Calculated properties

formula	symmetry	theory	phonon-limited resistivity at 300 K along the most conductive direction (r2SCAN) [uOhm cm]	r2SCAN electrical resistivity anisotropy ratio (max/min)	electrical resistivity due to phonon scattering at 77 K, calculated with Ziman's formula and the r2SCAN functional [uOhm cm]	phonon-limited temperature coefficient of resistivity α (r2SCAN, 300 K) [% per K]	r2SCAN Drude scattering time τ at 300 K [fs]	r2SCAN plasma frequency [eV]
Ti4SiN3	P63/mmc	r²SCAN	35.71	1.11	2.96	0.439	7.1	4.33
TiRh3	Pm-3m	r²SCAN	12.04	1.00	1.55	0.371	10.6	6.20